[r²SCAN+D3(BJ)] BaCaBi₂Sb₂ (space group Cm) (remark: doubtful: it includes the strain energy of another functional's geometry): ΔEf = -0.61 eV per atom
[MACE-MPA-0 (machine-learned potential)] Sc4InN5 (space group R-3m): ΔEf = -1.50 eV per atom
[DFT (PBEsol)] YInAl₂N₄ (space group P2/m): ΔEf = -0.97 eV per atom
[DFT (PBEsol)] HfZr₃O₈ (space group C222): ΔEf = -3.55 eV per atom
[DFT (PBE)] Fe₃Pd₄Ni₂Si₃ (space group P3̄m1): ΔEf = -0.26 eV per atom
[DFT (PBEsol)] Zn₃GeO₄ (space group Cm) (remark: doubtful: it includes the strain energy of another functional's geometry): ΔEf = -1.12 eV per atom
[DFT (PBE)] thortveitite-type In₂Ge₂O₇ (remark: doubtful: it includes the strain energy of another functional's geometry): ΔEf = -1.57 eV per atom
[DFT (r2SCAN)] InLuO3 (space group R32) (remark: doubtful: it includes the strain energy of another functional's geometry): ΔEf = -2.79 eV per atom
[DFT (PBEsol)] In₂SbBr (space group Cm) (remark: doubtful: it includes the strain energy of another functional's geometry): ΔEf = -0.22 eV per atom
[DFT (r2SCAN)] GeSi₅N₈ (space group Pm) (remark: doubtful: it includes the strain energy of another functional's geometry): ΔEf = -1.12 eV per atom
[DFT (LDA)] ReVS₄ (space group P6̄m2) (remark: doubtful: it includes the strain energy of another functional's geometry): ΔEf = -0.80 eV per atom
[DFT (PBE)] TiV₂Sn (space group I4/mcm): ΔEf = 0.09 eV per atom
[PBE+D3] MgHg₂Te₃ (space group P3m1) (remark: doubtful: it includes the strain energy of another functional's geometry): ΔEf = -0.33 eV per atom
[MS2] Sn₃Ge₅Se₇Te (space group Pm) (remark: doubtful: it includes the strain energy of another functional's geometry): ΔEf = -0.24 eV per atom
[DFT (PBE)] Pb₂SSe (space group R3̄m): ΔEf = -0.55 eV per atom
[PET-OMat-S+D3(BJ) (machine-learned potential)] MoSeTe (space group P6̄m2): ΔEf = -0.46 eV per atom
[MACE-MPA-0 (machine-learned potential)] Cd₄ZnTe₅ (space group Cm): ΔEf = -0.49 eV per atom
[DFT (PBE)] SrAsFeMnO₆ (space group R3): ΔEf = -1.71 eV per atom
[DFT (LDA)] HfRuN (space group Pm) (remark: doubtful: it includes the strain energy of another functional's geometry): ΔEf = -0.95 eV per atom
[WC] Sr₂PtO₂S₂ (space group Imm2) (remark: doubtful: it includes the strain energy of another functional's geometry): ΔEf = -1.48 eV per atom
[DFT (r2SCAN)] InGaAs₂ (space group P4/mmm): ΔEf = 0.19 eV per atom
[r²SCAN+SOC] YAl₂N₃ (space group P2₁/m): ΔEf = -1.40 eV per atom
[DFT (PBE)] MgVO₂S (space group P4/mmm): ΔEf = -1.72 eV per atom
[rev-vdW-DF2] GaB₃N₂P₂ (space group P3m1): ΔEf = 0.11 eV per atom